DFT results

AgSn2 (space group I4/mmm), neutral C interstitial, 27-atom cell, Ag-rich / GGA-PBEsol / formation energy E_f: 3.31 eV
Sc4AuGa3 (space group P4/mmm, #123), Au_Ga^{0} defect (site 1 of 2), relative to the pure elements, supercell of 32 atoms / r²SCAN+rVV10 (remark: doubtful) / formation energy E_f: -0.46 eV
MoVS3Se (space group P3m1), neutral Mo vacancy (next to 3 S and 3 Se), 36-atom cell, from the pure elements / r²SCAN+D3(BJ) / formation energy E_f: 6.12 eV
Hf4CuZn (space group P4/mcc, #124), Zn_Hf^{0} defect, relative to the pure elements, supercell of 24 atoms / BLYP (remark: doubtful: it includes the strain energy of another functional's geometry) / formation energy E_f: 0.09 eV
MgTiZn6 (space group P4/mmm, #123), v_Mg^{0} defect, relative to the pure elements, supercell of 32 atoms / PET-MAD-S 1.6 (machine-learned potential) / formation energy E_f: 0.95 eV
Sc4InGeC2 (space group P-6m2), neutral Ge interstitial, 32-atom cell, from the pure elements / GGA-PBEsol / formation energy E_f: 1.16 eV
Chevrel-phase YMo6S8 (space group R-3, #148), Y_i^{0} defect, relative to the pure elements, supercell of 30 atoms / SOGGA (remark: doubtful: it includes the strain energy of another functional's geometry) / formation energy E_f: -1.76 eV
LaHfNO2 (space group I212121), neutral La vacancy, 30-atom cell, from the pure elements / r²SCAN / formation energy E_f: 9.80 eV